DFT results

formula & space group & system & method & remark & result \\
\hline
GaMgLiCs$_3$As$_3$ & Aem2, #39 & - & HSE06+D3 & - & calculated bandgap 1.54 eV \\
Fe$_5$LiAs$_4$ & C2/m, #12 & - & DFT (r2SCAN) & - & E$_f$ -0.18 eV per atom \\
Sc2Ga4O9 & C2/m & - & PBEsol-1/2 & - & PBEsol-1/2 lowest direct band gap minus fundamental band gap 0.00 eV \\
2H-BaNiO3 & #194 & neutral V_O & r²SCAN+U & - & net magnetic moment of the vacancy supercell relative to the pristine supercell 0.00 Bohr magnetons \\
YbSiN$_2$ & I-42d, #122 & neutral vacant N site & DFT (r2SCAN) & - & net magnetic moment of the vacancy supercell relative to the pristine supercell 1 Bohr magnetons \\
SnScY & I4/mmm, #139 & - & DFT-PBEsol & the magnetic order is undecided & site magnetic moment (max.) 0.10 Bohr magnetons; net magnetization 0.04 T; absolute DOS spin polarization at E$_F$ 15 %; energy gain of the FM state over the most stable alternative spin configuration 1 meV per magnetic atom \\
In$_5$Pd$_5$Ni$_{10}$N$_3$(100) surface & P4/mmm, #123 & no spin & DFT (r2SCAN) & - & γ$_{surf}$ 1.35 J/m^2 \\
TaOI$_3$(10-10) surface & P6$_3$/mcm, #193 & - & r²SCAN+rVV10 & - & γ$_{surf}$ 0.10 J/m^2 \\
Hg2Cd3SeS4 & I-4m2 & interstitial H & a hydrogen-like model (on r²SCAN+rVV10's band mass) & a hydrogen-like estimate & deepest defect transition level, from the nearer of the VBM and CBM 0.01 eV; defect donor level below the conduction band edge 0.01 eV \\
AuAgRaGeS$_4$ & C2, #5 & - & hybrid DFT (HSE06) & - & calculated minimum direct band gap 1.90 eV \\
InScNa$_2$Se$_4$ & R-3m, #166 & - & DFT (r2SCAN) & - & cell volume per atom 23.5 Å³ per atom \\
Sr4Sm4Ga3AlO16 & C2 & - & DFT (r2SCAN) & - & ρ 6.68 g cm⁻³; energy relative to competing phases 27 meV per atom \\